Crystal; System; Functional; Remark; Result
silicon (100) (clean p(2×2) asymmetric-dimer starting surface, HBr uptake 0.8 nm⁻²); recoil ejection of H from the surface, H bonded to 1 surface Si atom and 0.63 Å lower than the highest atom, initial velocity along the outward normal, 1.18 nm² supercell, T = 0 K; PBEsol on r²SCAN geometries; the same calculation in r2SCAN missed its lab check on differences between elements' cohesive energies; unrelaxed removal energy of neutral H (all atoms fixed) 3.47 eV
(1̄11) surface of monoclinic HfO₂, hydroxylated with 2.3 terminal and 2.3 bridging OH groups per nm², after exchange of OH for Br at 0.8 per nm²; recoil ejection of Br from the surface, 1.31 nm² slab at 0 K, outermost Br launched along the outward normal, 3 bonds to substrate Hf; PBEsol on r²SCAN geometries; not checked against measurements; unrelaxed removal energy of neutral Br (all atoms fixed) 5.07 eV